{"formula": "4H-SiC", "case": "(11-20) in-plane biaxial strain of +2%, no out-of-plane cell relaxation", "xc": "DFT-PBE", "hole effective mass (harmonic mean over directions) [m0]": 0.642, "strain energy per atom [meV atom⁻¹]": 13.96, "average in-plane normal stress (+ tensile, − compressive) [GPa]": 10.34, "measured": "unstrained SiC (4H, P63mc): hole mass = 1 m_e (density-of-states)"}
{"formula": "In2GaAlO6", "sg": "R3", "case": "+2% uniaxial strain along [0001]", "xc": "mBJ", "hole effective mass (harmonic mean over directions) [m0]": 2.048}
{"formula": "Ga3Al3Sb3Bi2As", "sg": "Cm", "case": "at 3 GPa", "xc": "DFT (LDA)", "hole effective mass (harmonic mean over directions) [m0]": 0.123}
{"formula": "CdSnO3", "sg": "R32, No. 155", "case": "-1.5% (0001) biaxial strain", "xc": "PBE+D3(BJ)", "remark": "doubtful: the gap is so narrow that the bands may be inverted", "hole effective mass (harmonic mean over directions) [m0]": 1.554}
{"formula": "tetragonal PbTiO3", "sg": "P4mm", "case": "+3% uniaxial strain along [001]", "xc": "GLLB-SC", "hole effective mass (harmonic mean over directions) [m0]": 0.587}
{"formula": "MgZn4S5", "sg": "R3m, No. 160", "case": "-1.5% (0001) biaxial strain", "xc": "PBE+D3", "hole effective mass (harmonic mean over directions) [m0]": 0.506}
{"formula": "Pb2HfTiO6", "sg": "P4mm, No. 99", "xc": "DFT-PBEsol", "hole effective mass (harmonic mean over directions) [m0]": 0.519, "structural energy difference relative to the Imm2 form [meV atom⁻¹]": -6.78}
{"formula": "SnGe3TeSe3", "sg": "Pm, No. 6", "xc": "optB86b-vdW", "hole effective mass (harmonic mean over directions) [m0]": 0.385}
{"formula": "Pb2HfZrO6", "sg": "Fm-3m, No. 225", "xc": "mBJ", "hole effective mass (harmonic mean over directions) [m0]": 0.594}
{"formula": "Ge4SSe2Te", "sg": "Pm, No. 6", "xc": "optB88-vdW", "hole effective mass (harmonic mean over directions) [m0]": 0.787}
{"formula": "InB2P3", "sg": "R3, No. 146", "case": "+2% (11-20) biaxial strain", "xc": "DFT-PBEsol", "remark": "doubtful: the gap is so narrow that the bands may be inverted", "hole effective mass (harmonic mean over directions) [m0]": 0.355}
{"formula": "InB5N6", "sg": "Cm, No. 8", "xc": "DFT-PBE", "remark": "doubtful", "hole effective mass (harmonic mean over directions) [m0]": 1.038}
{"formula": "Sc3InN4", "sg": "C2/m, No. 12", "case": "-2% (001) biaxial strain", "xc": "DFT (LDA)", "hole effective mass (harmonic mean over directions) [m0]": 0.589}
{"formula": "Mg2PBr", "sg": "P-6m2", "case": "+3% shear strain between [1-100] and [11-20]", "xc": "DFT-PBEsol", "remark": "doubtful", "hole effective mass (harmonic mean over directions) [m0]": 0.706}
{"formula": "HfZr4O10", "sg": "R-3m, No. 166", "case": "under 5 GPa", "xc": "DFT-PBEsol", "hole effective mass (harmonic mean over directions) [m0]": 0.710}
{"formula": "Na3SI", "sg": "R3", "case": "on the lattice of Ag3SI", "xc": "PBE+D3(BJ)", "hole effective mass (harmonic mean over directions) [m0]": 0.767}